First-principles data

When the product complex of the gas-phase reaction Hf(CH3O)(MeCp)2(CH3) + HOSiH2OSiH2OH → Hf(OSiH2OSiH2OH)(CH3O)(MeCp)(CH3) + MeCpH (singlet; path: direct proton transfer from the second OH; second reactant: a molecular model of a pair of neighbouring silanols; surface modeled: silica; MeCpH: 1-methylcyclopentadiene) is calculated with ωB97X-D3(BJ), the entropy at 298 K and 1 bar relative to the separated reactants is -191.3 J/(mol K), the Hf-O distance (additional bond between the two reactants) is 2.47 Å, the Hf-O Mayer bond order (additional bond between the two reactants) is 0.26 and the total Hirshfeld charge on the first reactant's atoms is 0.20 e.